Calculated properties

CH3CH(CH3)O on the silicon-terminated (021) surface of C49-phase TiSi2 (lattice parameters a < c < b) was studied in r2SCAN+rVV10//rev-vdW-DF2 (remark: the same calculation in rev-vdW-DF2 missed its lab check), where its formation energy (gas-phase references: CH4, H2O, H2) equals 0.56 eV.

Within r2SCAN+rVV10//rev-vdW-DF2, loss of one Cl atom from adsorbed SiBrCl2 to the surface, forming SiBrCl* and Cl*, on Si-terminated TaSi2(10-12) (remark: not checked against measurements) is found to have a ΔE of reaction with adsorbates at infinite separation of -0.33 eV.

heavily tin-doped β-Ga2O3 (C2/m) with dopants occupying 8.33% of the gallium sites (3.2×10²¹ atoms/cm³) (neutral dopants periodically arranged on Cs sites with 6-fold oxygen coordination, undoped lattice constants from r2SCAN, SOC omitted) was studied in LAK on r2SCAN geometries (remark: not checked against measurements), where its energy shift of the top of the valence band on doping, with the cores of the host atoms lined up equals -0.131 eV, its band-unfolding weight of the VBM state equals 94 %, its VBM weight on Sn equals 0.2 %, its conduction-band shift ΔEc relative to the undoped crystal, aligned at the host cores equals -0.257 eV, its spectral weight retained by the conduction band edge equals 98 % and its Sn-projected weight of the conduction-band edge equals 9.6 %.

a-InGaZnO4 containing one V_O (168-atom model no. 5) was studied in HSE06 (relaxed in HSE06) + transition-state theory with r2SCAN prefactors (remark: a learned potential made the glass; not checked against measurements; corrected for the glass's own relaxation), where its Ea of defect diffusion in charge state +2, 100–400 °C equals 1.18 eV and its log10 D0 (cm²/s), q = +2, 100–400 °C equals -1.6.

The reaction O-H* + AsH3 → O-AsH2* + H2 on amorphous SiO2 with 4.1 OH/nm² (1.45 nm² of surface per supercell) was studied in r2SCAN+rVV10 (remark: one patch of a glass that a learned potential made; the slab has a lower form), where its interatomic distance across the newly formed As–O bond in the relaxed product equals 1.83 angstrom.

(benzene)(1,3-cyclohexadiene)ruthenium adsorbed on amorphous Al2O3 with 7.2 OH per nm² (1.11 nm² cell) was studied in rev-vdW-DF2//r2SCAN+rVV10 (remark: not checked against measurements; includes a surface proton's move; one patch of a glass that a learned potential made; the slab has a lower form), where its energy change on adsorption of the intact molecule (negative if bound) equals -0.81 eV.

Within HSE06, silicon atom replacing sulfur in a free-standing 1T-HfS2 monolayer (remark: such sites, shapes and spins missed their lab check) is found to have a total spin moment, charge state +2 of 0.0 μB, a shortest Si–S interatomic distance at charge +2 of 2.33 angstrom, a h_Si above the outer atomic plane (q = +2) of 0.68 angstrom, a Bader charge on Si (q = +2) of 0.54 e, a total spin moment, charge state 0 of 0.0 μB and a shortest Si–S interatomic distance at charge 0 of 2.23 angstrom.

gaseous Ni(CO)2(OH2) (name: aquadicarbonylnickel) was studied in ωB97X-D3(BJ), where its vibrational zero-point energy equals 1.102 eV, its lowest harmonic vibrational wavenumber equals 67 cm-1 and its max. harmonic vib. freq. equals 3947 cm-1.

Within HSE06, a complex of substitutional Sn and substitutional Zn in Si (charge -1, spin 1/2, about C3v symmetry, nucleus: Sn with 3 Si at 2.53 to 2.54 Å and 1 Zn at 2.66 Å, part of the defect and with the most spin) (remark: the isotropic part lacks core polarization) is found to have an isotropic ¹¹⁹Sn hyperfine coupling constant A_iso of -1482 MHz and an A_dip(¹¹⁹Sn) (A∥ = A_iso + 2A_dip) of -324 MHz.

Within r2SCAN, a Zn atom (bonded to 4 O; 3.55 Å from the defect) at an O vacancy (charge +2; the missing O was bonded to 3 In; nearest metals In at 2.1 Å, In at 2.2 Å, In at 2.6 Å, In at 2.7 Å and Zn at 3.6 Å) in amorphous In-Ga-Zn oxide (In:Ga:Zn = 3:1:2) (remark: such values missed their lab check; a learned potential made the glass) is found to have a ⁶⁷Zn quadrupolar coupling constant C_Q of 24.4 MHz and a ηQ of 0.60.

Within PBE0-D3(BJ)//ωB97X-D3(BJ), the gas-phase dissociation SbMe2(SMe) → SbMe2 + SMe (remark: not checked against measurements) is found to have a bond strength (BDE, 0 K) of 2.52 eV.

Within r2SCAN, substitutional Re on the In site in bixbyite In2O3 in Ia-3, #206 (charge-state-specific ground-state geometry) (remark: its two charges lie on unlike sites or axes; not checked against measurements) is found to have a (1+/2+) level relative to the valence band maximum of 1.44 eV, a pressure derivative of the (+2/+1) level position above the valence-band maximum of -7 meV/GPa and a pressure coefficient of the (+2/+1) transition level relative to the conduction band, as depth below the CBM of 41 meV/GPa.